First-principles data

Compound, System, Method, Remark, Result
a-InGaO (In:Ga = 1:1), "In atom (bonded to 7 O; 3.23 Å from the defect) at interstitial H (charge +1; as a hydroxyl; nearest metals Ga at 2.3 Å, Ga at 2.3 Å, Ga at 2.5 Å, Ga at 2.9 Å and In at 3.2 Å)", r²SCAN, "such values missed their lab check, which had only other elements; a learned potential made the glass", quadrupole coupling C_Q of ¹¹⁵In -229 MHz; field-gradient asymmetry η 0.32
"amorphous multicomponent oxide with In, Ga and Zn cations in a mole ratio of 2:2:1", "In atom (bonded to 5 O; 2.67 Å from the defect) at interstitial H (charge -1; as a hydroxyl; nearest metals Zn at 2.4 Å, In at 2.7 Å, In at 2.8 Å, Ga at 2.9 Å and In at 3.1 Å)", LAK on r2SCAN geometries, "such values missed their lab check, which had only other elements; a learned potential made the glass; metals trap two of the electrons, and in HSE06 such forms are almost never as stable as charge +1", quadrupole coupling C_Q of ¹¹⁵In -262 MHz
amorphous InGaZnO4 of low density (5.24 g/cm³), "In atom (bonded to 5 O; 3.33 Å from the defect) at interstitial H (charge -1; as H on metal; nearest metals Zn at 1.8 Å, In at 1.9 Å, Zn at 2.7 Å, Ga at 2.7 Å and In at 2.8 Å)", r²SCAN, "such values missed their lab check, which had only other elements; a learned potential made the glass; usually not the lowest form at this charge; includes a lasting rearrangement of the glass", quadrupole coupling C_Q of ¹¹⁵In -234 MHz; field-gradient asymmetry η 0.54
"amorphous multicomponent oxide with In, Ga and Zn cations in a mole ratio of 2:1:1", "In atom (neighbours O at 2.16, 2.16, 2.22 and 2.34 Å; H at 1.74 Å; nearest metal In at 3.15 Å; 1.74 Å from the defect) at an O vacancy holding one H (charge +1; as H on metal; the missing O was bonded to 1 In and 2 Ga; nearest metals In at 1.9 Å, Ga at 2.4 Å, Ga at 2.7 Å, Zn at 3.2 Å and Zn at 3.3 Å)", r²SCAN, "such values missed their lab check, which had only other elements; a learned potential made the glass", quadrupole coupling C_Q of ¹¹⁵In -406 MHz; field-gradient asymmetry η 0.57
amorphous In-Ga-Zn oxide (In:Ga:Zn = 4:2:3), "In atom (bonded to 4 O at 1.99 to 2.12 Å), defect-free, quenched sample 3", r2SCAN with semicore states, "such values missed their lab check, which had only other elements; a learned potential made the glass", quadrupole coupling C_Q of ¹¹⁵In -305 MHz
"amorphous multicomponent oxide with In, Ga and Zn cations in a mole ratio of 1:3:2", "In atom (bonded to 5 O and 1 H; to 6 O without the defect; 2.00 Å from the defect) at an O vacancy holding two H (charge +2; as one H on metal and a hydroxyl; the missing O was bonded to 2 In and 1 Ga; nearest metals Ga at 1.9 Å, In at 2.1 Å, In at 2.2 Å, Ga at 3.2 Å and Ga at 3.2 Å)", LAK on r2SCAN geometries, "such values missed their lab check, which had only other elements; a learned potential made the glass; the sign means little, as η is near 1", quadrupole coupling C_Q of ¹¹⁵In -177 MHz
amorphous In-Ga-Zn oxide (In:Ga:Zn = 4:1:1), "In atom (bonded to 5 O; 3.93 Å from the defect) at an O vacancy (charge +2; the missing O was bonded to 2 In and 2 Ga; nearest metals Ga at 2.2 Å, In at 2.3 Å, In at 2.5 Å, Ga at 2.8 Å and Zn at 3.3 Å)", r²SCAN, "such values missed their lab check, which had only other elements; a learned potential made the glass; includes a lasting rearrangement of the glass", quadrupole coupling C_Q of ¹¹⁵In 203 MHz; field-gradient asymmetry η 0.12
"amorphous multicomponent oxide with In, Ga and Zn cations in a mole ratio of 1:1:4", "In atom (bonded to 6 O; 3.07 Å from the defect) at interstitial H (charge +1; as a hydroxyl; nearest metals Zn at 2.4 Å, Zn at 2.4 Å, Zn at 2.5 Å, Zn at 2.7 Å and Zn at 2.8 Å)", r²SCAN, "such values missed their lab check, which had only other elements; a learned potential made the glass", quadrupole coupling C_Q of ¹¹⁵In 280 MHz; field-gradient asymmetry η 0.64
a-InZnO (In:Zn = 5:1), "In atom (bonded to 5 O; to 6 O without the defect; 2.76 Å from the defect) at an O vacancy holding one H (charge +1; as H on metal; the missing O was bonded to 4 In and 1 Zn; nearest metals Zn at 1.9 Å, In at 2.4 Å, In at 2.6 Å, In at 2.8 Å and In at 2.8 Å)", LAK on r2SCAN geometries, "such values missed their lab check, which had only other elements; a learned potential made the glass", quadrupole coupling C_Q of ¹¹⁵In 216 MHz
"amorphous multicomponent oxide with In, Ga and Zn cations in a mole ratio of 1:2:1", "In atom (bonded to 6 O; 3.95 Å from the defect) at interstitial H (charge +1; as a hydroxyl; nearest metals Ga at 2.3 Å, Zn at 2.4 Å, Ga at 2.5 Å, Zn at 2.7 Å and Ga at 2.9 Å)", HSE06 on r2SCAN geometries, "such values missed their lab check, which had only other elements; a learned potential made the glass", quadrupole coupling C_Q of ¹¹⁵In 105 MHz
"amorphous multicomponent oxide with In, Ga and Zn cations in a mole ratio of 3:1:1", "In atom (bonded to 5 O; 2.69 Å from the defect) at interstitial H (charge -1; as a hydroxyl; nearest metals Ga at 2.5 Å, In at 2.7 Å, In at 3.0 Å, In at 3.0 Å and In at 3.3 Å)", LAK on r2SCAN geometries, "such values missed their lab check, which had only other elements; a learned potential made the glass; it may ionize in a larger cell; metals trap two of the electrons, and in HSE06 such forms are almost never as stable as charge +1; includes a lasting rearrangement of the glass", quadrupole coupling C_Q of ¹¹⁵In -239 MHz
glassy In₂O₃, "In atom (with a share of the trapped electrons; neighbours O at 2.09, 2.14, 2.14 and 2.47 Å; nearest metal In at 3.04 Å; 4.18 Å from the defect) at interstitial H (charge -1; as a hydroxyl; nearest metals In at 2.3 Å, In at 2.6 Å, In at 2.7 Å, In at 2.8 Å and In at 3.0 Å)", HSE06 on r2SCAN geometries, "such values missed their lab check, which had only other elements; a learned potential made the glass; it may ionize in a larger cell; metals trap two of the electrons, and in HSE06 such forms are almost never as stable as charge +1; includes a lasting rearrangement of the glass; the sign means little, as η is near 1", quadrupole coupling C_Q of ¹¹⁵In -220 MHz; field-gradient asymmetry η 0.95
a-InZnO (In:Zn = 1:1), "In atom (with a share of the trapped electrons; neighbours O at 2.06, 2.15 and 2.17 Å; nearest metal In at 2.78 Å; 2.25 Å from the defect) at interstitial H (charge -1; as a hydroxyl; nearest metals In at 2.3 Å, In at 2.7 Å, Zn at 2.8 Å, In at 2.8 Å and Zn at 3.0 Å)", HSE06 on r2SCAN geometries, "such values missed their lab check, which had only other elements; a learned potential made the glass; it may ionize in a larger cell; metals trap two of the electrons, and in HSE06 such forms are almost never as stable as charge +1; includes a lasting rearrangement of the glass", quadrupole coupling C_Q of ¹¹⁵In -374 MHz; field-gradient asymmetry η 0.70
"amorphous multicomponent oxide with In, Ga and Zn cations in a mole ratio of 1:1:2", "In atom (bonded to 5 O at 2.04 to 2.30 Å), quenched sample no. 4, free of defects", LAK on r2SCAN geometries, "such values missed their lab check, which had only other elements; a learned potential made the glass", quadrupole coupling C_Q of ¹¹⁵In 317 MHz
"amorphous multicomponent oxide with In, Ga and Zn cations in a mole ratio of 10:1:1", "In atom (bonded to 6 O; 3.14 Å from the defect) at interstitial H (charge +1; as a hydroxyl; nearest metals In at 2.5 Å, In at 2.6 Å, In at 2.6 Å, In at 2.9 Å and In at 3.1 Å)", r²SCAN, "such values missed their lab check, which had only other elements; a learned potential made the glass", quadrupole coupling C_Q of ¹¹⁵In 217 MHz; field-gradient asymmetry η 0.84
a-InGaO (In:Ga = 1:5), "In atom (with a share of the trapped electrons; neighbours O at 2.15, 2.21, 2.21 and 2.56 Å; nearest metal Ga at 2.59 Å; 3.85 Å from the defect) at an O vacancy holding one H (charge -1; as H on metal; the missing O was bonded to 3 Ga; nearest metals Ga at 1.8 Å, Ga at 1.9 Å, Ga at 2.2 Å, Ga at 3.3 Å and Ga at 3.9 Å)", LAK on r2SCAN geometries, "such values missed their lab check, which had only other elements; a learned potential made the glass; metals trap two of the electrons, and in HSE06 such forms are almost never as stable as charge +1; the sign means little, as η is near 1", quadrupole coupling C_Q of ¹¹⁵In 426 MHz; field-gradient asymmetry η 0.96
a-InGaO (In:Ga = 3:1), "In atom (bonded to 5 O; 3.94 Å from the defect) at interstitial H (charge +1; as a hydroxyl; nearest metals In at 2.6 Å, In at 2.7 Å, In at 2.8 Å, Ga at 2.9 Å and In at 3.5 Å)", r²SCAN, "such values missed their lab check, which had only other elements; a learned potential made the glass", quadrupole coupling C_Q of ¹¹⁵In -154 MHz; field-gradient asymmetry η 0.58
a-InZnO (In:Zn = 2:1), "In atom (bonded to 6 O at 2.14 to 2.39 Å), quenched sample no. 2, free of defects", r²SCAN, "such values missed their lab check, which had only other elements; a learned potential made the glass", quadrupole coupling C_Q of ¹¹⁵In 218 MHz; field-gradient asymmetry η 0.86
"amorphous multicomponent oxide with In, Ga and Zn cations in a mole ratio of 5:1:3", "In atom (bonded to 6 O; 3.51 Å from the defect) at interstitial H (charge -1; as H on metal; nearest metals Zn at 1.7 Å, In at 1.7 Å, Zn at 2.5 Å, In at 3.1 Å and In at 3.3 Å)", HSE06 on r2SCAN geometries, "such values missed their lab check, which had only other elements; a learned potential made the glass; usually not the lowest form at this charge", quadrupole coupling C_Q of ¹¹⁵In 194 MHz
"amorphous multicomponent oxide with In, Ga and Zn cations in a mole ratio of 2:3:1", "In atom (bonded to 6 O; 3.67 Å from the defect) at interstitial H (charge -1; as a hydroxyl; nearest metals Ga at 2.5 Å, In at 2.5 Å, Ga at 2.6 Å, Ga at 3.0 Å and Ga at 3.0 Å)", LAK on r2SCAN geometries, "such values missed their lab check, which had only other elements; a learned potential made the glass; it may ionize in a larger cell; metals trap two of the electrons, and in HSE06 such forms are almost never as stable as charge +1", quadrupole coupling C_Q of ¹¹⁵In 308 MHz
"amorphous multicomponent oxide with In, Ga and Zn cations in a mole ratio of 1:4:1", "In atom (with a share of the trapped electrons; neighbours O at 2.08, 2.16, 2.35 and 2.42 Å; nearest metal Ga at 2.67 Å; 1.68 Å from the defect) at an O vacancy (charge 0; the missing O was bonded to 1 In and 1 Ga; nearest metals Ga at 1.6 Å, In at 1.7 Å, Ga at 2.8 Å, Zn at 3.0 Å and Ga at 3.7 Å)", HSE06 on r2SCAN geometries, "such values missed their lab check, which had only other elements; a learned potential made the glass", quadrupole coupling C_Q of ¹¹⁵In -392 MHz; field-gradient asymmetry η 0.62
amorphous In-Zn oxide (In:Zn = 1:3), "In atom (bonded to 6 O; to 4 O without the defect; 3.99 Å from the defect) at interstitial H (charge -1; as H on metal; nearest metals Zn at 1.7 Å, Zn at 1.7 Å, Zn at 2.6 Å, Zn at 2.6 Å and Zn at 2.7 Å)", r²SCAN, "such values missed their lab check, which had only other elements; a learned potential made the glass; usually not the lowest form at this charge; the sign means little, as η is near 1", quadrupole coupling C_Q of ¹¹⁵In -182 MHz; field-gradient asymmetry η 0.90
"amorphous multicomponent oxide with In, Ga and Zn cations in a mole ratio of 3:2:1", "In atom (bonded to 5 O; 3.66 Å from the defect) at an O vacancy (charge 0; the missing O was bonded to 2 In, 1 Ga and 1 Zn; nearest metals Zn at 1.7 Å, Ga at 1.7 Å, In at 2.6 Å, In at 3.0 Å and In at 3.7 Å)", LAK on r2SCAN geometries, "such values missed their lab check, which had only other elements; a learned potential made the glass", quadrupole coupling C_Q of ¹¹⁵In 135 MHz
amorphous In-Ga-Zn oxide (In:Ga:Zn = 2:1:2), "In atom (bonded to 5 O; to 4 O without the defect; 2.84 Å from the defect) at interstitial H (charge -1; as a hydroxyl; nearest metals Zn at 2.6 Å, In at 2.7 Å, In at 2.7 Å, In at 2.8 Å and Zn at 3.0 Å)", LAK on r2SCAN geometries, "such values missed their lab check, which had only other elements; a learned potential made the glass; metals trap two of the electrons, and in HSE06 such forms are almost never as stable as charge +1; includes a lasting rearrangement of the glass", quadrupole coupling C_Q of ¹¹⁵In 130 MHz